Calculated properties

With RPBE at r²SCAN's lattice, we obtain for aluminum at the zirconium position paired with carbon at the oxygen position in ordered Hf0.5Zr0.5O2 in Pc (polar orthorhombic phase, Hf and Zr in alternate (001) planes, charge +3, at a 3-fold site of O, C1 symmetry, local vibrational mode: the highest of 3) (remark: its lab check passed, but had no case like this) a harmonic vibrational wavenumber of 1334 cm^-1.
Calculations on the band of the umbrella of CH3 bonded to N (4 modes per cell) at the reacting site after the step O-Mo(NMe2)3* → O-MoH(NMe2)2* + MeN=CH2 (earlier: Mo(NMe2)4 binds at O-H and loses NMe2 as HNMe2) on hydroxylated α-cristobalite SiO2(101) (single silanols, 4.9 OH/nm²) (cell covering 1.6 square nanometres) with rev-vdW-DF2 (remark: such values missed their lab check in r2SCAN+rVV10; the product may have lower forms) yield an intensity-weighted harmonic frequency ΣI_iω_i/ΣI_i of 1389 cm^-1.